Calculated properties

4H-carborundum (space group P6₃mc), Ni-for-C substitution, 4H polytype, quasi-cubic (k) C site, neutral / r2SCAN meta-GGA / Ni displacement from the ideal lattice site: 0.30 Å
GaAs (gallium monoarsenide), Ni-for-Ga substitution, charge -1, 2 unpaired electrons / r2SCAN meta-GGA / Ni displacement from the ideal lattice site: 0.09 Å